formula  space group  functional  result
YAgSn3  Pbcm  DFT (r2SCAN)  states at Fermi level with spin-orbit coupling 0.43 per eV per atom
Sc2InGa  P4/mmm  DFT (r2SCAN)  quadrupole coupling size (In) 217 MHz; highest NQR line (In) 36.2 MHz; field gradient Vzz (Ga) -9.30 ×10²¹ V/m²; field gradient's asymmetry (Ga) 0.00; quadrupole coupling size (Ga) 38.4 MHz; highest NQR line (Ga) 19.2 MHz